We ran r²SCAN on rhombohedral Ba₂NF in R3̄m and found that its mean atomic volume is 22.9 Å^3/atom.
We ran r²SCAN on the (210) facet of C15b LaMgNi₄ and found that its γ_surf is 1.53 J m⁻².